Computed values

When the Ir-Tl compound Ir5Tl in Cmmm (lattice fixed to that of Pt5Tl) is calculated with PBEsol, the theoretical Eg is 0.00 eV.

Measurements on unstrained Fe (phase not stated) find a band gap of 0 eV (a metal, no gap). We ran revTPSS on hcp Fe in P63/mmc (+2.25% shear strain between [0001] and [1-100]) and found that its theoretical Eg is 0.00 eV.

When In3GaAlN5 in R3m (+3% biaxial strain in the (10-10) plane, other dimensions held) is calculated with evGW0@r2SCAN, the theoretical Eg is 0.59 eV.

We ran HSE06 on InAl3P3As in P3m1 and found that its theoretical Eg is 2.14 eV.

When palladium selenide (Pd3Se2) in R32 is calculated with rSCAN, the theoretical Eg is 0.00 eV.

We ran HSEsol on the V-Ru-Cu-Zn compound VRuCuZn in F-43m and found that its theoretical Eg is 0.00 eV.

We ran HSE06 on MnSeF in P3m1 (under +0.75% shear between [11-20] and [1-100]) and found that its theoretical Eg is 0.00 eV.

When the Ta-V-In compound TaVIn in Imma is calculated with PBEsol+DMFT, the theoretical Eg is 0.00 eV.